DFT results

At the r²SCAN level, Mn5Si3-type pentatitanium trisilicide shows a density of states within about 0.4 eV of the Fermi level of 0.640 states/eV per atom.

At the PBEsol level, a neutral Bi interstitial in Zr6BiSb (space group Pm-3) (32-atom cell) shows a density of states within about 0.4 eV of the Fermi level of 1.059 states/eV per atom.

At the r2SCAN+D3(BJ) level, Sn(Bi) (site 2 of 2) in Sr3BiO6 (space group No. 148) (substitution level 1/4) shows a density of states within about 0.4 eV of the Fermi level of 0.992 states/eV per atom.

At the LDA level, Mo(Zr)^{×} in ZrMoSeTe3 (space group No. 156) (supercell size: 24 atoms) shows a density of states within about 0.4 eV of the Fermi level of 0.439 states/eV per atom.

At the PBEsol level, Co(Cu) in orthorhombic copper germanium selenide (space group No. 44) (dopant: Co, 10%) shows a density of states within about 0.4 eV of the Fermi level of 0.248 states/eV per atom, a spin polarisation near the Fermi level of -17.30 %, a net spin moment of the cell of 2.015 μB and a largest spin moment on one atom of 1.578 μB.

At the r²SCAN level, In3BiTe4 (space group No. 59) shows a density of states within about 0.4 eV of the Fermi level of 0.449 states/eV per atom.

According to TM, Mo(Ag) in hcp silver (space group No. 194) (substitution level 1/36) (remark: doubtful: the run may have ended in a false, metastable or unconverged electronic or spin state) has a density of states within about 0.4 eV of the Fermi level of 0.413 states/eV per atom, a net spin moment of the cell of 0.003 μB and a largest spin moment on one atom of 0.005 μB.

At the HSE06 level, Ti(Hf)^{×} in Hf2TiSi2 (space group No. 127) (supercell size: 30 atoms) shows a density of states within about 0.4 eV of the Fermi level of 0.562 states/eV per atom.

According to r²SCAN, CoNiMn2 (space group No. 123) has a density of states within about 0.4 eV of the Fermi level of 0.497 states/eV per atom, a spin polarisation near the Fermi level of 49.69 % and a largest spin moment on one atom of 3.490 μB.

According to HSE06, Co(Al)^{×} (next to 4 Al, 2 Co and 6 Nb) in NbCoAl (space group No. 38) (supercell size: 36 atoms) has a density of states within about 0.4 eV of the Fermi level of 0.683 states/eV per atom.

According to HSE06, Ga(Au) in A15 Nb3Au (substitution level 1/8) has a density of states within about 0.4 eV of the Fermi level of 0.892 states/eV per atom.

According to LDA, Pt(Ni) (site 3 of 5) in Ni12AlSi3 (space group No. 123) (dopant: Pt, 8.33%) has a density of states within about 0.4 eV of the Fermi level of 0.774 states/eV per atom.

At the r2SCAN+D3(BJ) level, Zn(In) in Ti5In2N3 (space group No. 166) (substitution level 1/8) shows a density of states within about 0.4 eV of the Fermi level of 0.488 states/eV per atom.

At the BLYP level, Cd substituting for In in Y6RuIn2 (space group P31m) (1 in 6) shows a density of states within about 0.4 eV of the Fermi level of 1.284 states/eV per atom.

At the r2SCAN+rVV10 level, Te(i)^{×} in ordered NbWS0.5Te3.5 (space group No. 156) (supercell size: 36 atoms) (remark: doubtful: the cell, or its vacuum, may be too small for this result) shows a density of states within about 0.4 eV of the Fermi level of 0.415 states/eV per atom.

At the PBEsol level, Al(Pt) in LaPt2PdSi2 (space group No. 12) (substitution level 1/8) shows a density of states within about 0.4 eV of the Fermi level of 0.485 states/eV per atom.

According to r²SCAN, Co substituting for Fe (site 1 of 2) in dhcp FeH (space group P63/mmc) (25% Co) has a density of states within about 0.4 eV of the Fermi level of 0.387 states/eV per atom, a spin polarisation near the Fermi level of -55.05 %, a net spin moment of the cell of 8.913 μB and a largest spin moment on one atom of 2.641 μB.

According to rVV10, P(Se) (site 2 of 2) in NbW3S6Se2 (space group No. 156) (substitution level 1/8) has a density of states within about 0.4 eV of the Fermi level of 0.314 states/eV per atom.

According to rMS-RPBEl, TiIrGe (space group No. 190) has a density of states within about 0.4 eV of the Fermi level of 0.399 states/eV per atom.

According to r²SCAN, V4N3 (space group No. 69) has a density of states within about 0.4 eV of the Fermi level of 0.608 states/eV per atom.

At the PBEsol level, Fe3CoRh4As8 (space group No. 8) shows a density of states within about 0.4 eV of the Fermi level of 0.449 states/eV per atom and an energy of mixing from CoRhAs2 and FeRhAs2 in the Pmn21 structure of -6.445 meV/atom.

According to PBEsol, Se(S) in Ti5S4 (space group No. 87) (substitution level 1/12) has a density of states within about 0.4 eV of the Fermi level of 0.730 states/eV per atom.

According to optB86b-vdW, In substituting for Ni in B2 NiAl (space group Pm-3m) (1 in 16) has a density of states within about 0.4 eV of the Fermi level of 0.380 states/eV per atom.

At the HSE06 level, B2 MoW (space group Pm-3m) shows a density of states within about 0.4 eV of the Fermi level of 0.362 states/eV per atom, a shear modulus (Hill average) of 158.7 GPa, a Young's modulus (Hill average) of 406.9 GPa, an energy of mixing from Mo and W in the Im-3m structure of -18.36 meV/atom, a Poisson's ratio (Hill average) of 0.282 and a longitudinal speed of sound in a polycrystal of 5.925 km/s.